Calculated properties

With r2SCAN+DMFT at 600 K with a fixed double counting, we obtain for Sc2CoZn (Fm-3m) (double counting: fixed, bands: r2scan, kelvin: 600) (remark: with mostly assumed scattering) a κ_e(600 K) from paramagnetic DMFT of 36.7 W/(m·K). Calculations on monoclinic ordered Hf0.75Zr0.25O2 (P2) with HSE06 hybrid DFT yield a computed minimum direct band gap of 6.25 eV and a computed band gap including spin-orbit coupling of 6.22 eV. With r2SCAN meta-GGA, we obtain for the (10-11) surface of DyTiSbO6 (P312) a surface energy γ of 1.09 J/m2. Calculations on monoclinic Li2MnV(PO4)2 (P2_1/m) with r2SCAN meta-GGA yield a bulk modulus K of 96 GPa. Calculations on the (101) surface plane of orthorhombic KLi2P (Pmmn) with r2SCAN meta-GGA yield a surface energy γ of 0.45 J/m2. Calculations on triclinic Li4Mn3Fe(BO3)4 (P1) with r2SCAN+U, with HSE06's ε∞ yield a max. k_t² of 0.9 %, a maximum longitudinal piezoelectric voltage coefficient of 62.9 mV m/N, a largest ratio of the squared effective piezoelectric coefficient e31,f to the absolute permittivity of 4.9 GPa and a max. thickness-shear k² of 3.3 %. Calculations on SrSnGeO5 (P-1) with r2SCAN+rVV10 yield a magnetic moment of 0.00 μB per atom. With r2SCAN meta-GGA, we obtain for GdZrB4 (P6/mmm) an E_f of -0.80 eV per atom.